Calculated properties

At the PET-OMat-S (machine-learned potential) level, Y8Si5C (I-4, #82) (biaxially strained by +2.4% in the (001) plane, cell otherwise fixed) (remark: without LO-TO splitting) shows a highest Γ-point phonon frequency of 341 cm⁻¹. At the rSCAN level, VBiO5 (C2/c) (remark: doubtful: it includes the strain energy of another functional's geometry) shows a formation energy from the elements of -1.62 eV atom⁻¹. According to hybrid DFT (HSE06), InBiS2 (C2/m, #12) has a V/N of 25.8 A^3/atom. At the MACE-MPA-0 (machine-learned potential) level, CaScCu2Ge2 (P-3m1, #164) shows a V/N of 18.6 A^3/atom. According to PET-OMAD-S (machine-learned potential), BaNiS3 (P63/mmc, #194) (remark: without LO-TO splitting) has a highest Γ-point phonon frequency of 339 cm⁻¹. According to revTPSS, TaW2MoP4 (C2) (remark: doubtful: it includes the strain energy of another functional's geometry) has a formation energy from the elements of -0.62 eV atom⁻¹. According to hybrid DFT (HSE06), Pt3AuAl8 (Pm-3m, #221) has a bulk elastic modulus of 132 GPa. According to DFT (PBEsol), hexagonal diamond silicon (under biaxial strain of +2% in the (11-20) plane) has a strain energy Es of 10.43 meV/atom and an average in-plane stress (σxx + σyy)/2 (tensile > 0) of 4.072 GPa. At the DFT (r2SCAN) level, Al2GaB6 (R-3m, #166) shows a V/N of 8.8 A^3/atom. At the r2SCAN+D3(BJ)-ATM level, ordered Sn0.5Si0.5O2 (Pnc2, #30) shows a formation energy from the elements of -2.28 eV atom⁻¹. At the DFT (r2SCAN) level, B4P3Sb (Amm2, #38) (uniaxial strain ε = +0.75% along [100]) shows a strain energy Es of 0.714 meV/atom and a uniaxial stress (+ tensile, − compressive) of 2.429 GPa. According to AM05, ZnNiSb2 (P-3m1, #164) has a V/N of 19.2 A^3/atom. At the PET-OMat-S (machine-learned potential) level, Ga2GeTe (I-42d, #122) (under 4 GPa) shows a lowest optical phonon frequency at Γ (imaginary shown as negative) of 42.91 cm⁻¹. At the RPA@r2SCAN level, tungsten diboride (WB2) (Pmmn, #59) shows a formation energy from the elements of -0.34 eV atom⁻¹. According to r2SCAN-L, LiCdSeI (R3m) has a formation energy from the elements of -1.05 eV atom⁻¹. At the DFT (r2SCAN) level, scandium(III) selenide (Sc2Se3) (C2/m, #12) (remark: doubtful) shows an average electron effective mass of 0.85 mₑ. At the hybrid DFT (HSE06) level, Pb2Sn2Se2TeS (Cm) (-0.8% uniaxial strain along [010]) shows a unit-cell parameter a of 14.68 angstrom, a unit-cell parameter b of 4.296 angstrom, a c-axis lattice parameter of 7.489 angstrom, a crystal density of 6.914 g/cc, a mean nearest-neighbour distance of 2.913 angstrom and a shortest Te–X distance (X in the first shell) of 3.039 angstrom. According to DFT (r2SCAN), Ga3NPSb (P3m1, #156) has a V/N of 19.8 A^3/atom. At the DFT (r2SCAN) level, half-Heusler HfIrSb (F-43m) shows a bulk elastic modulus of 172 GPa. At the RPA@r2SCAN level, ZrTeHBr (R3m) shows a formation energy from the elements of -1.12 eV atom⁻¹. At the hybrid DFT (HSE06) level, SrHgSn (P63mc) shows an average DOS within approximately ±0.2 eV of the Fermi level of 0.085 states/eV per atom. According to PET-OMat-S (machine-learned potential), Sn3ZnSe4 (Amm2, #38) has a lowest optical phonon frequency at Γ (imaginary shown as negative) of 20.74 cm⁻¹. At the DFT (PBEsol) level, Sr2Pd (Fm-3m, #225) shows a V/N of 33.1 A^3/atom. According to SevenNet-0 (machine-learned potential), BaMgInSn2 (I-4m2) has a lowest optical phonon frequency at Γ (imaginary shown as negative) of 19.77 cm⁻¹.